Task: estimate the r2SCAN result for the (101) face of tetragonal K4ReO5 (I4) (remark: perhaps lowered by a distortion).
Answer: surface energy 0.30 J/m²